Computed values

β-Si3N4(0001) bearing 6.0 NH2 groups and 6.0 NH groups per nm², reaction N-H* + Si(nPr)Cl3 → N-Si(nPr)Cl2* + HCl (first ligand exchange), 1.50 nm² simulation cell by RPBE//r²SCAN+rVV10 (remark: r2SCAN+rVV10 missed its lab check on barriers; other bonds change too) => E_b,rev referenced to the adsorbed products 0.73 eV, maximum uphill energy along the full pathway through desorption, from any state to any later one 1.52 eV
dried amorphous SiO2, with strained, exposed Si and 1.4 free OH per nm², C atom (bonded to H, C and N; one of 2 alike) of intact adsorbed 1,3-dimethylimidazol-2-ylidene, coverage 0.69 per nm² by r²SCAN ΔSCF on r²SCAN+rVV10 geometries (remark: its lab check passed, but had no case like this; one small patch, and a learned potential made the glass; the surface is metastable, as it has a lower form) => C 1s XPS binding energy referred to the vacuum level of the surface before adsorption and calibrated to a single measured peak 292.35 eV